Computed values

diffusion of the pair of substitutional Cu and a vacancy on Al sites along the Σ11 (113)[1-10] symmetric tilt grain boundary in L12 Al3Sc by RPBE (remark: not checked against measurements) → ΔE_seg (reference: same defect in bulk Al₃Sc, negative = segregation favored) 0.17 eV